Computed values

zircon-type TmVO₄ by r²SCAN → density ρ 6.15 g/cm³, decomposition energy ΔEd (compound minus competing phases) -151 meV per atom
B2 ScPd by GGA-PBEsol → density ρ 7.21 g/cm³, decomposition energy ΔEd (compound minus competing phases) -66 meV per atom, DOS at the Fermi level 0.67 per eV per atom